First-principles data

Crystal; Symmetry; Method; Result; experiment
Ni2Al; P-3m1; r2SCAN; "density 7.12 g/cm³; energy above competing phases 30 meV/atom; cohesive energy 4.78 eV/atom; states at Fermi level 0.50 per eV per atom"; -
GdAg2; I4/mmm; PBE; "density 9.23 g/cm³; energy above competing phases -39 meV/atom; cohesive energy 3.21 eV/atom; states at Fermi level 0.51 per eV per atom"; -
LuKTe₂; R-3m, No. 166; r2SCAN+rVV10; "density 5.77 g/cm³; energy above competing phases -154 meV/atom; cohesive energy 4.20 eV/atom"; -
(PHClF)(PClF2); P1; r2SCAN+D4; "density 1.91 g/cm³; energy above competing phases 109 meV/atom"; -
Ga₂CaSe₄; Cccm, No. 66; r2SCAN+rVV10; "density 4.72 g/cm³; energy above competing phases 10 meV/atom; cohesive energy 3.89 eV/atom"; Ga2CaSe4 (BaIn2Se4 type, Fddd): density 4.68 g/cm³ (directly measured density)
CaO₂H₂; P6₃mc, No. 186; PBE; "density 2.36 g/cm³; energy above competing phases 180 meV/atom; cohesive energy 4.24 eV/atom"; "CaO2H2 (P-3m1): cohesive energy 2097.9 kJ/mol (298 K, enthalpy of atomisation at 298.15 K); CaO2H2 (portlandite, P-3m1): density 2.23 g/cm³"
Rh₂As; Fm-3m, No. 225; PBE; "density 9.88 g/cm³; energy above competing phases -93 meV/atom; cohesive energy 5.26 eV/atom; states at Fermi level 0.37 per eV per atom"; -
MoSeS; R-3m, No. 166; r2SCAN+D4; "density 5.91 g/cm³; energy above competing phases 10 meV/atom"; -